First-principles data

K4HgP2 (space group R-3m), neutral Hg vacancy, 28-atom cell; PBE; total spin moment m$_{s}$ of the cell 2 μ_B
Cd$_{6}$SSe$_{3}$Te$_{2}$ (space group #156), P-on-Te substitution (P$_{Te}$) (site 2 of 2), 1 in 6; optB88-vdW (remark: doubtful); total spin moment m$_{s}$ of the cell 0.162 μ_B; largest local spin magnetic moment μ$_{spin}$ 0.052 μ_B